Computed values

According to r²SCAN+rVV10, 6-layer MoS₂ stacked as AbA BcB CaC AbA BcB AbA (anion sites upper case, cation sites lower case) (sites lettered from the bottom, anions in capitals) has an out-of-plane distance between the interfacial atomic planes of layers 1 and 2 from the bottom of 3.104 angstrom, an out-of-plane distance between the interfacial atomic planes of layers 2 and 3 from the bottom of 3.094 angstrom, an out-of-plane distance between the interfacial atomic planes of layers 3 and 4 from the bottom of 3.092 angstrom, an out-of-plane distance between the interfacial atomic planes of layers 4 and 5 from the bottom of 3.094 angstrom and an out-of-plane distance between the interfacial atomic planes of layers 5 and 6 from the bottom of 3.104 angstrom.